Computed values

## anatase-phase TiO2 in which 2 Sc and 2 Sb replace Ti atoms in a cell of 8 formula units, lowest-energy configuration found, zero stress
HSE06 on r2SCAN+rVV10 geometries results
remark: the same calculation in r2SCAN+rVV10 missed its lab check; these methods wrongly put other TiO2 phases below rutile
total energy referenced to the rutile polymorph: -8.9 meV per formula unit

## fcc Ir(111) junction with an O areal density of 27.8 × 10¹⁸ m⁻² between the two Ir leads, bottom-up stacking order, aligned close-packed rows, the two electrodes twinned with respect to each other
r2SCAN + Landauer transport results
remark: this method missed its lab check on sharp joins of pure metals; an idealized interface
specific resistance (resistance × area): 1.01 fΩ m²
electron reflection coefficient R (mean): 65.8 %
Landauer conductance per unit area: 0.6487 ×10¹⁵ S/m²

## amorphous In-Ga-Zn oxide (In:Ga:Zn = 2:1:2), O atom (bonded to 2 In, 1 Ga and 1 Zn; 3.04 Å from the defect) at interstitial H (charge -1; as H on metal; nearest metals Zn at 1.6 Å, Ga at 1.8 Å, In at 3.0 Å, Zn at 3.5 Å and In at 3.5 Å)
HSE06 on r2SCAN geometries results
remark: such values missed their lab check; a learned potential made the glass; usually not the lowest form at this charge; includes a lasting rearrangement of the glass
¹⁷O quadrupole coupling constant (C_Q): 3.38 MHz

## subsurface interstitial C under the stepped Mo(321) surface, 1.8 C atoms/nm², most stable site up to 2.15 Å deep
rev-vdW-DF2 results
height h of C above the top atoms of the bare surface: -2.56 Å
nearest C–Mo separation: 1.98 Å
partial charge on C from Bader analysis: -1.36 e

## amorphous InGaO_x (In/Ga = 3/1), O atom (neighbours Ga at 1.86 Å (which has 4 O), In at 2.09 Å (6 O), In at 2.15 Å (6 O); 3.41 Å from the defect) at an O vacancy (charge +2; the missing O was bonded to 3 In and 1 Ga; nearest metals In at 2.4 Å, In at 2.4 Å, In at 2.7 Å, Ga at 3.0 Å and Ga at 3.5 Å)
HSE06 on r2SCAN geometries results
remark: such values missed their lab check; a learned potential made the glass; includes a lasting rearrangement of the glass
¹⁷O quadrupole coupling constant (C_Q): 3.77 MHz
asymmetry parameter η of the electric field gradient tensor: 0.60

## N on O's site in amorphous InGaZnO4, at an O site originally bonded to Ga at 1.93 Å, Zn at 1.95 Å, Ga at 1.97 Å, Fermi level at the conduction band minimum, against ½N2 and ½O2
HISS results
remark: a learned potential made the glass; not checked against measurements, and a related check on crystals missed; a single hole may be bound too weakly; one site in one model
formation energy of the defect in the 0 charge state: 4.49 eV

## monoclinic ZrO2 (space group P21/c), N on O's site, on the 4e site with 3 Zr + 1 O neighbours at a mean 2.21 Å
HSE06 results
remark: a charge may not be stable; not checked against measurements
PL FWHM (300 K, electron capture, initial charge 0): 0.70 eV

## zirconium aluminum nitride (Zr3AlN) (space group Cmcm, orthorhombic), r2SCAN-optimized geometry with lattice parameters a < c < b
HSE06 + Boltzmann transport with a constant mean free path results
remark: not checked against measurements
three-axis-averaged transverse orbital Δρ/ρ(0) at Bℓ = 100 T nm (ℓ the mean free path): 1.7 %
three-axis-averaged transverse orbital Δρ/ρ(0) at Bℓ = 1000 T nm (ℓ the mean free path): 54 %
longitudinal orbital MR (three-axis average, field × mean free path = 100 T nm): 0.66 %
longitudinal orbital MR (three-axis average, field × mean free path = 1000 T nm): 16 %